DFT results

Mn4Fe(OH)10F9·2H2O (space group P1, #1) by r2SCAN+rVV10 => magnetic moment 0.12 μB/atom
RbNa11Rh6F36 (space group P3, #143) by r²SCAN => volume 13.2 Å³/atom
ZrV26 (space group Im-3m), (310) surface by r²SCAN => work function 3.73 eV
Ti4Re2OsPd (space group P4/mmm, #123) by r²SCAN => volume 14.9 Å³/atom
Fe4Pd7Ga (space group Pmmm, #47) by r²SCAN (remark: the magnetic order is undecided) => largest atomic moment 3.42 μB, magnetisation 0.00 T, size of the spin polarisation at Fermi level 0.00 %, lead of parallel spins over the best other order -1 meV per magnetic atom
SrB5C2N2H3 (space group Pc, #7) by HSE06 => volume 9.5 Å³/atom
W5Si6 (space group I4/mmm), (110) surface by r²SCAN => surface energy 2.49 J/m2
Co4Ni15Zn (space group P4/mmm, #123) by r²SCAN => density 9.17 g/cm³, energy above competing phases 19 meV/atom, cohesive energy 4.53 eV/atom, states at Fermi level 0.91 per eV per atom
La3Sb3N (space group C2/m), (11-1) surface by r2SCAN+rVV10 => work function 4.19 eV
Bi20Se3 (space group R-3m, #166), (01-15) slab by r2SCAN+D4 => surface energy 0.46 J/m2
Pb15Zr16O45(TeO3) (space group P1) by r²SCAN => magnetic moment 0.00 μB/atom
Ni2Ga2Al (space group P-3m1, #164) by r²SCAN => bulk modulus 145 GPa
In2W3O12 (space group Ia-3d, #230) by r²SCAN => density 5.51 g/cm³, energy above competing phases 55 meV/atom, cohesive energy 5.82 eV/atom
Sc2Ga4O9 (space group C2/m) by HSE06 with spin-orbit coupling where it matters => electron effective mass 0.49 m_e
Zn4BeS5 (space group I-4m2, #119) by HSE06 => computed band gap 3.81 eV
Ga16CON14 (space group P-4m2) by r2SCANh => volume 11.4 Å³/atom